HfO₂:Ba (Pca2₁, 3.12% cation-site substitution, 1.56% of O sites vacant for charge balance), (111) film biaxially strained by -3%, one Hf₃₁BaO₆₃ SQS, P reversal in 32 f.u., lowest path found, path unconstrained
functional: r2SCAN+rVV10
average volume per cation in the transition-state structure: 32.30 Å³
computed electronic band gap (at the transition state): 4.4 eV

bare W(100), one impact of a neutral 8 eV He atom, incident along the normal, on a line that passes 1.63 Å from W at the top and 1.06 Å from W 1.5 Å below the top, slab at 0 K
functional: r2SCAN molecular dynamics
remark: one trajectory, not a mean
kinetic energy of all atoms neither sputtered nor reflected at the end of the run (125 fs): 0.50 eV
ΔE_pot(t_end = 125 fs): 0.40 eV
total energy absorbed by the damping that represents the bulk at the final time of 125 fs: 0.06 eV